Computed values

Crystal; Symmetry; Case; Method; Result
TiHf2NbO8; P2, monoclinic; -; DFT (PBEsol); formation energy per atom -3.23 eV/atom
GeSi2O6; C222, orthorhombic; -; DFT (PBE); "lattice constant a 5.168 angstrom; b lattice parameter 9.104 angstrom; unit-cell edge length c 5.698 angstrom; calculated density 2.785 g cm⁻³; avg. NN distance rNN 1.637 angstrom; shortest Si–neighbor distance in the first coordination shell 1.621 angstrom"
WMo2; P-3m1, trigonal; +1.5% strain applied along the [0001] axis; DFT (PBEsol); mean atomic volume 15.6 Å^3/atom
WTaSe2Te2; P-6m2, hexagonal; -; r2SCAN+D3(BJ); "calculated density 9.096 g cm⁻³; avg. NN distance rNN 2.665 angstrom; lattice constant a 3.474 angstrom; unit-cell edge length c 13.59 angstrom; mean distance between the tantalum site and the 6 closest atoms 2.759 angstrom"
C15 TaV2; -; +1.5% strain applied along the [001] axis; DFT (PBE); "calculated density 10.28 g cm⁻³; avg. NN distance rNN 2.657 angstrom; shortest Ta–neighbor distance in the first coordination shell 2.950 angstrom; longest Ta–X distance (X = first-shell neighbor) 3.096 angstrom; average lateral strain -0.568 %"
Sn3GeO8; P2, monoclinic; +1% strain applied along the [010] axis; rSCAN; CBM effective mass 0.21 mₑ
In2AlGaAs4; Pm, monoclinic; +2.25% equibiaxial strain in (010), other strain components zero; PET-OMat-S (machine-learned potential); "elastic strain energy 10.46 meV per atom; average in-plane stress (tensile positive) 2.678 GPa"
Zr2CoAuSn2; R3m; -; DFT (PBEsol); computed minimum direct band gap 0.955 eV